{"compound": "MgSnO2F2", "space_group": "Pca21", "method": "r²SCAN, harmonic", "single-axis r.m.s. atomic displacement √⟨u²⟩ of Sn at T = 298 K (r2SCAN meta-GGA) [Å]": 0.059}